| Crystal | Space group | Case | Method | Remark | Defect formation energy [eV] |
|---|---|---|---|---|---|
| TiNbAl6 | Cmmm | neutral Al vacancy (site 2 of 3), 48-atom cell, from the pure elements | PBE | - | 2.6 |
| trigonal HfTa2C3 | #164 | neutral tantalum on the hafnium site (Ta_Hf), vs. pure elements, 24 atoms/cell | LDA | doubtful: it includes the strain energy of another functional's geometry | 1.0 |
| orthorhombic SiGe | #51 | neutral silicon interstitial (Si_i), in the silicon-rich limit, using a cell of 32 atoms | r²SCAN | doubtful: it includes the strain energy of another functional's geometry | 4.5 |
| Hf3Zr2C2N3 | Cm | neutral Hf vacancy (site 1 of 3), 30-atom cell, from the pure elements | r²SCAN | doubtful: it includes the strain energy of another functional's geometry | 5.0 |